At the DFT (PBE) level, Al2Se4Zn (I-4) shows a cell length a of 5.629 angstrom and a c-axis lattice parameter of 10.98 angstrom. As measured, it has a = 5.503, c = 10.9 Å (defect chalcopyrite, 298 K).
According to r2SCAN meta-GGA, CdSnAs2 (R-3m) has a cell length a of 3.992 angstrom, a c-axis lattice parameter of 19.86 angstrom, a calculated density of 6.926 g cm⁻³, a nearest-neighbor distance averaged over all atoms of 2.827 angstrom and a separation of the closest pair of atoms of 2.816 angstrom. In the lab, CdSnAs2 (chalcopyrite, I-42d) shows a density of 5.72 g/cm³.